First-principles data

r²SCAN gives a Zn atom (bonded to 4 O; 2.36 Å from the defect) at an O vacancy (charge 0; the missing O was bonded to 1 Ga and 3 Zn; nearest metals Zn at 1.6 Å, Ga at 1.6 Å, Zn at 2.4 Å, Zn at 2.4 Å and Ga at 3.2 Å) in amorphous Ga-Zn oxide (Ga:Zn = 1:5) (remark: such values missed their lab check; a learned potential made the glass) a zinc-67 quadrupolar coupling C_Q of 32.1 MHz and a quadrupolar asymmetry parameter ηQ of 0.40.